Computed values

Within r2SCAN meta-GGA, Zn2SnO4 (P4122) with W on 12.5% of the Sn sites (1.5×10²¹ cm⁻³) (periodic array of neutral dopants, at the undoped r2SCAN lattice, no spin-orbit coupling) (remark: not checked against measurements; dopant states pin the Fermi level, so the carrier count is an estimate) is found to have a dopant scattering strength for electrons 1.69 eV from the band edge at scattering vector 0.81 Å⁻¹, as rms matrix element times cell volume of 43 eV Å³.

O-doped SiGe (F-43m, 3.7×10²⁰ cm⁻³, 1.56% of Ge sites substituted) (ordered alloy, periodic array of neutral dopants, at the undoped r2SCAN lattice, site symmetry mm2, no spin-orbit coupling) was studied in LAK on r²SCAN geometries (remark: not checked against measurements), where its dopant scattering strength for electrons 0.04 eV from the band edge at scattering vector 0.57 Å⁻¹, as rms matrix element times cell volume equals 8 eV Å³.

Sc-doped InGaZnO₄ (R3m, 6.25% of Ga sites, 7.7×10²⁰ cm⁻³) (layered Ga/Zn ordering, periodically repeated neutral impurities, r2SCAN lattice of the pure host crystal, spin-orbit coupling not included) was studied in LAK on r²SCAN geometries (remark: not checked against measurements), where its dopant scattering strength for electrons 1.09 eV from the band edge at scattering vector 0.60 Å⁻¹, as rms matrix element times cell volume equals 54 eV Å³.

Ce-substituted rutile GeO₂ (P42/mnm) ([Ce] = 1.5×10²¹ cm⁻³, 4.17% of Ge sites) (neutral-dopant supercell, cell held at the pristine r2SCAN lattice, point symmetry mmm at the site, spin-orbit coupling omitted) was studied in HSE06 on r²SCAN geometries (remark: not checked against measurements; another form is close in energy, and other methods may prefer it), where its dopant scattering strength for electrons 1.54 eV from the band edge at scattering vector 0.73 Å⁻¹, as rms matrix element times cell volume equals 2 eV Å³.

Within r2SCAN meta-GGA, Cl-substituted cubic SrTiO₃ (Pm-3m) ([Cl] = 6.2×10²⁰ cm⁻³, 1.23% of O sites) (neutral dopants in a periodic supercell, undoped r2SCAN lattice parameters, without SOC) (remark: not checked against measurements; forms that distort the whole host were lower) is found to have a dopant scattering strength for electrons 0.04 eV from the band edge at scattering vector 0.54 Å⁻¹, as rms matrix element times cell volume of 12 eV Å³.

Within HSE06 on r²SCAN geometries, substitutionally Hf-doped Zn₂SnO₄ (P₄₁₂₂) (6.25% of Zn sites, 1.5×10²¹ cm⁻³) (dopants: neutral and periodic, site neighbors: 6 O, lattice: undoped r2SCAN, site symmetry: 2, SOC: off) (remark: not checked against measurements; another form is close in energy, and other methods may prefer it) is found to have a dopant scattering strength for electrons 1.69 eV from the band edge at scattering vector 0.81 Å⁻¹, as rms matrix element times cell volume of 36 eV Å³.

hexagonal AlN (P63mc) with B substituting for 2.78% of the Al atoms (1.3×10²¹ cm⁻³) (neutral dopants in a periodic supercell, undoped r2SCAN lattice parameters, without SOC) was studied in LAK on r²SCAN geometries (remark: not checked against measurements), where its dopant scattering strength for electrons 0.80 eV from the band edge at scattering vector 0.63 Å⁻¹, as rms matrix element times cell volume equals 40 eV Å³.

Cl-doped rutile GeO₂ (P42/mnm) with 1.04% of the O sites substituted (7.5×10²⁰ cm⁻³) (neutral dopants in a periodic supercell, undoped r2SCAN lattice parameters, without SOC) was studied in r2SCAN meta-GGA (remark: not checked against measurements), where its dopant scattering strength for electrons 1.07 eV from the band edge at scattering vector 0.62 Å⁻¹, as rms matrix element times cell volume equals 87 eV Å³.

Si-doped GaSb (F-43m, 6.25% of Ga sites substituted, 1.1×10²¹ cm⁻³) (without spin-orbit coupling, r2SCAN+rVV10 cell size and shape kept as before doping, periodically spaced neutral dopants) was studied in HSE06 on r²SCAN geometries (remark: not checked against measurements), where its dopant scattering strength for electrons 0.17 eV from the band edge at scattering vector 1.03 Å⁻¹, as rms matrix element times cell volume equals 58 eV Å³.

Within TASK on r²SCAN geometries, InP (F-43m) with B on 3.12% of the In sites (6.1×10²⁰ cm⁻³) (periodic array of neutral dopants, at the undoped r2SCAN+rVV10 lattice, no spin-orbit coupling) (remark: not checked against measurements) is found to have a dopant scattering strength for electrons 0.90 eV from the band edge at scattering vector 0.93 Å⁻¹, as rms matrix element times cell volume of 280 eV Å³.

hexagonal 2H-WSe₂ (P63/mmc) with Se sites 2.08% occupied by S (6.7×10²⁰ dopants/cm³) (layered crystal in bulk form, neutral dopant superlattice, r2SCAN+rVV10 cell parameters of the undoped host, SOC excluded) was studied in HSE06 on r²SCAN+rVV10 geometries (remark: not checked against measurements), where its dopant scattering strength for electrons 0.01 eV from the band edge at scattering vector 0.64 Å⁻¹, as rms matrix element times cell volume equals 6 eV Å³.